Within DFT-HSE06, Rh2Ni2MgIn3 [Fmmm] is found to have a formation energy per atom of -0.46 eV/atom.
Within GLLB-SC, Y2O2Se [P-3m1] (+1.2% biaxial strain in the (0001) plane) is found to have a calculated lowest direct bandgap of 4.469 eV.
MgCd7S8 [P3m1] was studied in DFT-PBEsol, where its conduction-band effective mass equals 0.14 mₑ.
Li2Nb2Se3S [P3m1] was studied in DFT-r2SCAN, where its cell volume per atom equals 17.6 Å³ per atom.
Within PET-OMat-S (machine-learned potential), LuMo5 [P4/mmm] is found to have a compression modulus of 174 GPa.
AgLaF4 [P4/mmm] was studied in PET-OMAD-S (machine-learned potential), where its cell volume per atom equals 15.7 Å³ per atom.
Within HISS, ordered Al0.2In0.4Ga0.4As [Cm] is found to have a cell volume per atom of 24.5 Å³ per atom.
Ni6SiAs [P4/mmm] was studied in DFT-PBEsol, where its lowest optical-branch frequency at the BZ center (negative for an imaginary mode) equals 127.3 cm-1.
Pb4SiGe3 [R3m] was studied in DFT-r2SCAN, where its density ρ equals 7.387 g/cm^3, its mean nearest-neighbour distance equals 2.646 angstrom, its a equals 4.014 angstrom, its c equals 51.95 angstrom and its mean Pb-site bond distance (CN = 4) equals 3.069 angstrom.
Within DFT-HSE06, Hf6MoWCo4 [I4/mmm] (on the lattice of Al6MoWCo4) is found to have a calculated band gap of 0.00 eV.
chalcopyrite AgAlS2 [I-42d] was studied in DFT-r2SCAN, where its calculated band gap equals 2.50 eV. Experiment gives it a band gap of 3.13 eV (chalcopyrite).
Fr3ScF6 [I4/m] was studied in DFT-HSE06, where its calculated lowest direct bandgap equals 7.853 eV.
Within PET-MAD-S 1.6 (machine-learned potential), Cd2HgZnSe3S [Pmm2] (+2.4% biaxial strain in the (001) plane) (remark: without LO-TO splitting) is found to have a highest phonon wavenumber at q = 0 (without LO–TO splitting) of 262 cm-1.
SrPb2Te3 [P-3m1] was studied in DFT-PBEsol, where its Debye temperature from elastic constants equals 185.0 K.
Within PBEsol+SOC, Fe8Ga [I4/mmm] is found to have a DOS near EF (about ±0.2 eV) of 0.966 states/eV per atom, a highest spin moment of any atom of 2.390 Bohr magnetons and a maximum magnitude of the site-projected orbital moment of 0.066 Bohr magnetons.
Within DFT-HSE06, Y2CrN [R-3m] (+1.5% (0001) biaxial strain) is found to have a DOS near EF (about ±0.2 eV) of 0.291 states/eV per atom, a spin polarisation near the Fermi level of 12.53 %, a highest spin moment of any atom of 4.393 Bohr magnetons, an energy difference ΔE with respect to the unstrained lattice of 5.292 meV per atom and a mean in-plane normal stress in the tension-positive convention of 2.744 GPa.
Within PET-MAD-S 1.6+D3(BJ) (machine-learned potential), CdZnGeSe4 [I-4] is found to have a cell volume per atom of 25.1 Å³ per atom.
Within SevenNet-0 (machine-learned potential), MgTiIrZn [F-43m] is found to have a formation energy per atom of -0.48 eV/atom.
Within BLYP+D3(BJ), ZnSiN2 [R3m] (-0.5% biaxial strain in the (10-10) plane) is found to have an energy difference ΔE with respect to the unstrained lattice of 0.588 meV per atom and a mean in-plane normal stress in the tension-positive convention of -1.806 GPa.
VAsO5 [P4/nmm] was studied in HSE06+D3 (remark: doubtful: two programs disagree under rVV10), where its lowest optical-branch frequency at the BZ center (negative for an imaginary mode) equals -57.82 cm-1.
Ti2Ge5C7 [R3m] (+1.2% (0001) biaxial strain) was studied in r²SCAN+D3(BJ)-ATM, where its calculated band gap equals 1.14 eV.
ordered Sc2Hf0.5Zr0.5In [I4/mmm] was studied in DFT-HSE06, where its polycrystalline longitudinal sound velocity equals 4.810 km s⁻¹, its vt (polycrystal) equals 2.807 km s⁻¹ and its Debye temperature from elastic constants equals 325.6 K.
Within DFT-PBEsol, Sr6Ag3AlSn2 [C2] is found to have a cell volume per atom of 31.8 Å³ per atom.
Within rVV10, Na2RuCl6 [R-3] (at the lattice parameters of Na2RuBr6) is found to have a calculated band gap of 0.00 eV.
Within r²SCAN+SOC, CaMg2Ga4 [I4/mmm] is found to have a DOS near EF (about ±0.2 eV) of 0.427 states/eV per atom.
Within DFT-r2SCAN, VP2 [C2/m] (+1.6% uniaxial deformation along [001]) is found to have a DOS near EF (about ±0.2 eV) of 0.150 states/eV per atom, an energy difference ΔE with respect to the unstrained lattice of 3.459 meV per atom and a uniaxial stress (+ tensile, − compressive) of 4.971 GPa.
Within MACE-MPA-0 (machine-learned potential), Mg2Cd4S3Se3 [Cm] (remark: without LO-TO splitting) is found to have a highest phonon wavenumber at q = 0 (without LO–TO splitting) of 283 cm-1.
ordered RbAgSe0.5Te0.5 [P-6m2] was studied in DFT (LDA), where its lowest optical-branch frequency at the BZ center (negative for an imaginary mode) equals 41.55 cm-1.
Within vdW-DF3-opt2, BaAgI2Br [C2] (remark: doubtful: it includes the strain energy of another functional's geometry) is found to have a formation energy per atom of -1.51 eV/atom.
Within DFT (LDA), TiSe2 [R3m] (remark: without LO-TO splitting) is found to have a highest phonon wavenumber at q = 0 (without LO–TO splitting) of 309 cm-1.
ZrGaAl2 [I4/mmm] was studied in DFT-r2SCAN, where its phonon contribution to the basal-plane electrical resistivity at 300 K equals 11.26 uOhm cm, its e-ph resistivity at 300 K (I ∥ c) equals 12.93 uOhm cm, its e-ph coupling constant equals 0.252 and its average distance an electron travels between collisions at 300 K equals 13.96 nm.
Ti2CuIn [P4/mmm] (at the lattice parameters of Ti2PdIn) was studied in HISS, where its DOS near EF (about ±0.2 eV) equals 0.416 states/eV per atom and its spin polarisation near the Fermi level equals 15.67 %.